Computed values

formula	symmetry	case	theory	remark	result
tetragonal Ca2Mo2NO5	P4/mmm	-	MACE-MPA-0 (machine-learned potential)	-	lowest ω_opt(Γ) (< 0 if imaginary) -111.1 1/cm
tetragonal USAs	P4/nmm	-	DFT (r2SCAN)	doubtful	lowest ω_opt(Γ) (< 0 if imaginary) 57.93 1/cm
hexagonal VB2	-	ε_biax = -1.6% in the (0001) plane	PET-OMat-S (machine-learned potential)	-	lowest ω_opt(Γ) (< 0 if imaginary) 471.3 1/cm
hexagonal UIr3B2	P6/mmm	-	DFT (r2SCAN)	doubtful	lowest ω_opt(Γ) (< 0 if imaginary) 65.30 1/cm
MnCo4Pd4	I4/mmm	-	DFT (r2SCAN)	-	lowest ω_opt(Γ) (< 0 if imaginary) 86.99 1/cm
cubic MgLi3	Pm-3m	at the lattice parameters of MgGa3	DFT (LDA)	-	lowest ω_opt(Γ) (< 0 if imaginary) 252.6 1/cm
trigonal SrSnTeO6	P312	-	DFT-PBEsol	-	lowest ω_opt(Γ) (< 0 if imaginary) 125.6 1/cm; average electronic part of the relative permittivity 3.485; directionally averaged long-wavelength refractive index 1.867; linear birefringence (e-ray index minus o-ray index) -0.178
orthorhombic Mg5Ir6Al	Immm	-	DFT-PBEsol	-	lowest ω_opt(Γ) (< 0 if imaginary) 52.00 1/cm
YScAu2Si2	P3m1	-	PET-MAD-S 1.6 (machine-learned potential)	-	lowest ω_opt(Γ) (< 0 if imaginary) 73.80 1/cm
orthorhombic InAlPAs	Pmn21	at the lattice parameters of InGaPAs	MACE-MPA-0 (machine-learned potential)	-	lowest ω_opt(Γ) (< 0 if imaginary) 67.01 1/cm
HfZr2S2Se4	P3m1	-	vdW-DF2	-	lowest ω_opt(Γ) (< 0 if imaginary) 15.06 1/cm
orthorhombic NbRuMo4	Cmmm	-	SevenNet-0 (machine-learned potential)	-	lowest ω_opt(Γ) (< 0 if imaginary) 70.43 1/cm
Nb2CSb MAX phase	-	-	DFT-PBEsol	-	lowest ω_opt(Γ) (< 0 if imaginary) 85.17 1/cm
orthorhombic TaVGe	Imma	-	PET-OMat-S (machine-learned potential)	-	lowest ω_opt(Γ) (< 0 if imaginary) 99.40 1/cm
trigonal NaAlS2	P-3m1	-	SevenNet-0+D3(BJ) (machine-learned potential)	-	lowest ω_opt(Γ) (< 0 if imaginary) 127.1 1/cm
rhombohedral Zr3TaNb8	R3m	-	SevenNet-0 (machine-learned potential)	-	lowest ω_opt(Γ) (< 0 if imaginary) 48.21 1/cm